amorphous SiO2 with 4.1 OH per nm², tetrakis(dimethylamido)titanium adsorbed on a full inhibitor layer of acetic acid (bound by AcOH + OH* → C2H3O2* + H2O; 3.4 per nm²), less one molecule per cell,, 1.45 nm² cell by r2SCAN+rVV10 (remark: one patch of a glass that a learned potential made; the slab has a lower form) => shortest hydrogen–silicon distance, from the molecule to the surface 3.03 Å, vertical distance of the precursor's Ti above the undisturbed layer's highest heavy atom 0.5 Å, q_Bader of the adsorbed molecule 0.03 e